Simulation summary

optB88-vdW//rev-vdW-DF2 predicts that the reaction Ir(MeCp)(chd)* → Ir(cyclo[CH2CHCHCHCHCH])(MeCp)* + H* on Ir(211) precovered with 1.6 (MeCp) per nm² (1.82 nm² cell, chd: 1,3-cyclohexadiene) (remark: the same calculation in rev-vdW-DF2 missed its lab check on clean surfaces' barriers; the clean surface's value is doubtful; it binds differently on the clean surface) has an E<sub>TS</sub>(covered) − E<sub>TS</sub>(clean), both relative to the gas phase of 1.85 eV.

r2SCAN+rVV10 gives wurtzite Zn0.67Mg0.33O with S on 4.17% of the anion sites (stress-free, one quasi-random Zn32Mg16O46S2 cell, uniform polarization reversal through the layered hexagonal structure) (remark: not checked against measurements) a polarization reversal barrier of 69.1 meV per formula unit, an E<sub>reversed</sub> − E<sub>initial</sub> (dopants fixed in place) of 8.2 meV per formula unit and a half the switched polarization along c of 80.6 μC/cm2.

PBEsol on r2SCAN geometries gives vacancy-mediated migration of potassium in zirconium disilicide (Cmcm) (substitutional on the Si site, bound to V_Si, lattice parameters c < a < b) (remark: the same calculation in r2SCAN missed its lab check) an extrinsic diffusion activation energy (fixed vacancy concentration) of 0.77 eV.

r2SCAN on r2SCAN+rVV10 geometries gives a Si atom (in H5O3Si2; bonded to 3 H and Si) of the adsorbed product of the step O-SiH2(SiH3)* + O3 → O-SiH(SiH3)(OOOH)* (earlier: Si3H8 binds at O-H and loses SiH3 as SiH4) on (101) face of alpha-cristobalite SiO<sub>2</sub> carrying 4.9 hydroxyls per square nanometre as single silanols (areal coverage of 0.61 per square nanometer) (remark: the product may have lower forms) a Si Bader charge (ground state) of 2.10 e, a Si Bader charge (core-hole state, incl. hole charge) of 0.82 e and a number of electrons gained by the adsorbate on core-hole formation from Bader analysis, which overestimates the charge transfer of 0.09.